DFT results

According to r2SCAN, a complex of a sodium dopant on a cadmium site and a hydrogen interstitial defect in zinc-blende CdTe (charge 0, C3v symmetry, atom: the defect's Na, with 6 Te, 3 Cd and 1 H as neighbours) has a largest principal self-force constant with all other atoms frozen of 2.72 eV/Å², a second-largest eigenvalue of the single-atom Hessian (all other atoms frozen) of 2.71 eV/Å² and a self-force constant along the softest principal axis with the rest of the lattice frozen of 1.23 eV/Å².
According to r2SCAN, a complex of a magnesium dopant on a hafnium site and a sulfur dopant on an oxygen site in m-HfO₂ (charge +4, at a 3-fold site of O, C1 symmetry, atom: the defect's S, with 3 O, 1 Mg and 4 Hf as neighbours) has a largest principal self-force constant with all other atoms frozen of 53.7 eV/Å², a second-largest eigenvalue of the single-atom Hessian (all other atoms frozen) of 44.2 eV/Å² and a self-force constant along the softest principal axis with the rest of the lattice frozen of 35.3 eV/Å².
According to r2SCAN, Al on Hf's site next to N on O's site in HfZrO4 [Pc] (polar orthorhombic phase, Hf and Zr in alternate (001) planes, charge +1, at a 3-fold site of O, C1 symmetry, atom: the defect's N, with 1 O, 1 Al and 1 Zr as neighbours) has a largest principal self-force constant with all other atoms frozen of 24.0 eV/Å², a second-largest eigenvalue of the single-atom Hessian (all other atoms frozen) of 18.6 eV/Å² and a self-force constant along the softest principal axis with the rest of the lattice frozen of 7.53 eV/Å².
According to r2SCAN, a complex of a titanium dopant on a magnesium site and a hydrogen interstitial defect in B1 MgO (charge 0, C3v symmetry, atom: the defect's H, with 1 Ti, 3 Mg and 3 O as neighbours) has a largest principal self-force constant with all other atoms frozen of 15.3 eV/Å², a second-largest eigenvalue of the single-atom Hessian (all other atoms frozen) of 8.83 eV/Å², a self-force constant along the softest principal axis with the rest of the lattice frozen of 8.43 eV/Å² and a H − D isotopic difference in harmonic zero-point vibrational energy (ZPVE) of 91 meV.
According to r2SCAN, a complex of an yttrium dopant on a lanthanum site and the oxygen self-interstitial in hexagonal La₂O₃ (charge +2, at a 4-fold site of O, C1 symmetry, atom: one of the defect's two O, with 1 O and 5 La as neighbours) (remark: the structure may be metastable in r2SCAN) has a largest principal self-force constant with all other atoms frozen of 26.9 eV/Å², a second-largest eigenvalue of the single-atom Hessian (all other atoms frozen) of 5.16 eV/Å² and a self-force constant along the softest principal axis with the rest of the lattice frozen of 3.38 eV/Å².
At the r2SCAN level, a complex of a substitutional aluminum impurity and a substitutional nitrogen impurity in Ge-I (at the measured lattice, charge 0, C3v symmetry, atom: the defect's N, with 1 Al and 3 Ge as neighbours) shows a largest principal self-force constant with all other atoms frozen of 11.1 eV/Å², a second-largest eigenvalue of the single-atom Hessian (all other atoms frozen) of 7.02 eV/Å² and a self-force constant along the softest principal axis with the rest of the lattice frozen of 6.96 eV/Å².
According to r2SCAN, O on P's site next to Sn on In's site in zinc-blende InP [F-43m] (charge 0, C3v symmetry, atom: the defect's O, with 3 In as neighbours) has a largest principal self-force constant with all other atoms frozen of 9.64 eV/Å², a second-largest eigenvalue of the single-atom Hessian (all other atoms frozen) of 9.63 eV/Å² and a self-force constant along the softest principal axis with the rest of the lattice frozen of 2.12 eV/Å².
At the r2SCAN level, a complex of an arsenic antisite on the boron site and a carbon dopant on an arsenic site in c-BAs (charge -1, C3v symmetry, atom: the defect's C, with 3 B and 1 As as neighbours) (remark: the cell may be too small; may depend on the cell's size and k-points) shows a largest principal self-force constant with all other atoms frozen of 21.9 eV/Å², a second-largest eigenvalue of the single-atom Hessian (all other atoms frozen) of 21.8 eV/Å² and a self-force constant along the softest principal axis with the rest of the lattice frozen of 8.50 eV/Å².